DFT results

1. MgCoIn₄ (space group Pmma): r2SCAN ρλ along the worst axis 35.9 ×10⁻¹⁶ Ω m²
2. La₂NiAu (space group Pmn2₁): r2SCAN ρλ along the worst axis 23.9 ×10⁻¹⁶ Ω m²
3. MoCr₂Pt₈ (space group C2/m): r2SCAN ρλ along the worst axis 25.0 ×10⁻¹⁶ Ω m²
4. Er₃Cu₄Si₄ (space group Immm): r2SCAN ρλ along the worst axis 48.2 ×10⁻¹⁶ Ω m²
5. Ba8P5Se (space group I-4): r2SCAN+rVV10 ρλ along the worst axis 73.9 ×10⁻¹⁶ Ω m², transport spin polarization -36 %
6. LaCoGa₂ (space group Cmcm): r2SCAN ρλ along the worst axis 17.4 ×10⁻¹⁶ Ω m²
7. MgAgGa₂ (space group C2/c): r2SCAN ρλ along the worst axis 15.0 ×10⁻¹⁶ Ω m²
8. CaLaPd₅Sn₂ (space group P4/mmm): r2SCAN ρλ along the worst axis 25.3 ×10⁻¹⁶ Ω m²
9. TiWNi6 (space group P-6m2): r2SCAN ρλ along the worst axis 18.6 ×10⁻¹⁶ Ω m²
10. Co₄SbAs₃ (space group Pm): r2SCAN ρλ along the worst axis 22.6 ×10⁻¹⁶ Ω m², transport spin polarization 1 %
11. Zr₆FeZn₅ (space group Immm): r2SCAN ρλ along the worst axis 27.7 ×10⁻¹⁶ Ω m², transport spin polarization 37 %
12. Sc3Co2 (space group P-3m1): r2SCAN ρλ along the worst axis 23.1 ×10⁻¹⁶ Ω m²
13. Pd₆ZnBi (space group P4/mmm): r2SCAN ρλ along the worst axis 15.6 ×10⁻¹⁶ Ω m²
14. Ba₂Mg₁₅In₂ (space group R-3m): r2SCAN ρλ along the worst axis 35.8 ×10⁻¹⁶ Ω m²
15. La5InAl4 (space group P4/mmm): r2SCAN ρλ along the worst axis 55.5 ×10⁻¹⁶ Ω m²
16. Ba₂Mg₇ (space group R-3m): r2SCAN ρλ along the worst axis 28.1 ×10⁻¹⁶ Ω m²
17. CrNi6Ag (space group P4/mmm): r2SCAN ρλ along the worst axis 20.4 ×10⁻¹⁶ Ω m², transport spin polarization -20 %
18. Zr10WSb5 (space group I422): r2SCAN ρλ along the worst axis 52.1 ×10⁻¹⁶ Ω m²
19. ZrCo₅Zn₇ (space group Imm2): r2SCAN ρλ along the worst axis 19.7 ×10⁻¹⁶ Ω m², transport spin polarization 51 %
20. titanium aluminide (space group Pnma): r2SCAN ρλ along the worst axis 37.4 ×10⁻¹⁶ Ω m²
21. La₆Ru₂RhPt (space group R3): r2SCAN ρλ along the worst axis 32.6 ×10⁻¹⁶ Ω m²
22. GdGa₆ (space group P4/nbm): r2SCAN ρλ along the worst axis 58.4 ×10⁻¹⁶ Ω m²
23. ErNi₄As₂ (space group P4₂/mnm): r2SCAN ρλ along the worst axis 23.0 ×10⁻¹⁶ Ω m²
24. LaYbOs₂Si₂ (space group P4mm): r2SCAN ρλ along the worst axis 22.3 ×10⁻¹⁶ Ω m²
25. Pd₄SbP (space group Cmc2₁): r2SCAN ρλ along the worst axis 23.6 ×10⁻¹⁶ Ω m²
26. Gd4Ni2Zn3 (space group P2/m): r2SCAN ρλ along the worst axis 30.9 ×10⁻¹⁶ Ω m²
27. Ba₂Pt₇Ga₁₂ (space group P-6): r2SCAN ρλ along the worst axis 46.5 ×10⁻¹⁶ Ω m²
28. Y₂Ni₄IrGe₃ (space group P-4m2): r2SCAN ρλ along the worst axis 26.4 ×10⁻¹⁶ Ω m²
29. YRhIrGe₂ (space group I-4m2): r2SCAN ρλ along the worst axis 22.8 ×10⁻¹⁶ Ω m²
30. YIrAl₅ (space group P4/mmm): r2SCAN ρλ along the worst axis 36.0 ×10⁻¹⁶ Ω m²
31. ScRu₃Ga₂ (space group P-3m1): r2SCAN ρλ along the worst axis 18.4 ×10⁻¹⁶ Ω m²
32. SrIn₄Ga₂ (space group Cmmm): r2SCAN ρλ along the worst axis 16.9 ×10⁻¹⁶ Ω m²